Simulation summary

| Crystal | Case | Method | Remark | E_a,app (from the gas-phase reactant) [eV] |
|---|---|---|---|---|
| the reaction H2O2* → OOH* + H* on Ir(111) precovered with 1.9 (Cp) per nm² | 1.61 nm² cell | optB88-vdW//rev-vdW-DF2 | the same calculation in rev-vdW-DF2 missed its lab check on clean surfaces' barriers; the layer has a lower arrangement that the search missed; any barrier to entering the layer is left out | -0.29 |
| (CH3)2NNH2* → CH3N(CH2)NH2* + H* on Ru(0001) with 0.6 p-cymene molecules per nm² preadsorbed | 1.59 nm² cell, cymene: p-cymene | r2SCAN+rVV10//rev-vdW-DF2 | the same calculation in rev-vdW-DF2 missed its lab check on clean surfaces' barriers; any barrier to entering the layer is left out | -1.12 |
| CH3OH* → CH3O* + H* on Mo(110) already carrying 2.9 × 10¹⁴ (CH3)3CN/cm² | slab area 1.75 × 10⁻¹⁴ cm² per cell | r2SCAN+rVV10//rev-vdW-DF2 | the same calculation in rev-vdW-DF2 missed its lab check on clean surfaces' barriers; any barrier to entering the layer is left out | -0.33 |
| CH3OH(ads) → CH3O(ads) + H(ads) on Rh(111) with 1.3 nm⁻² of preadsorbed hexafluoroacetylacetonate | 1.57 nm² cell, hfac: hexafluoroacetylacetonate | r2SCAN+rVV10//rev-vdW-DF2 | the same calculation in rev-vdW-DF2 missed its lab check on clean surfaces' barriers; the barrier may be too high, as the path starts above the reactants' lowest state; any barrier to entering the layer is left out; the slab's lower magnetic state isn't used | 0.01 |